| crystal | system | functional | remark | anharmonic wavenumber (Morse estimate) [cm-1] |
|---|---|---|---|---|
| amorphous SiO2 surface model (OH coverage = 4.1 nm⁻²) | band of the O-H stretch of hydrogen-bonded OH bonded to Si (the lower in wavenumber of 2 such; one mode per cell) at the reacting site before the step O-H* + SiMe3(NEt2) → O-SiMe2(NEt2)* + CH4, in-plane cell area of 1.5 nm² | r2SCAN+rVV10 | such values missed their lab check in r2SCAN+rVV10; one small patch, and a learned potential made the glass; rough for a hydrogen-bonded group | 3197 |